DFT results

According to DFT (PBE), wurtzite InSb (under uniaxial strain of -0.8% in the [1-100] direction) has a calculated energy band gap of 0.00 eV. When unstrained InSb (zincblende, F-43m) is measured, the band gap is 0.18 eV (298 K).
At the DFT (PBEsol) level, GePb5C5Sn (space group Cm) shows a calculated energy band gap of 0.00 eV.
At the PW91+SOC level, a 2D sheet of GaS (in-plane ε_xx = ε_yy = +1.2%) shows a calculated energy band gap of 1.93 eV.
According to rev-vdW-DF2, SnO (space group #36) (under 2 GPa pressure) has a calculated energy band gap of 1.13 eV. In experiments on SnO (P4/nmm) at ambient pressure, the band gap is 0.7 eV.